Crystal & Space group & Functional & Compression modulus [GPa] \\
\hline
K₂(HCO₃)F·H₂O & No. 11 & DFT-r2SCAN & 28 \\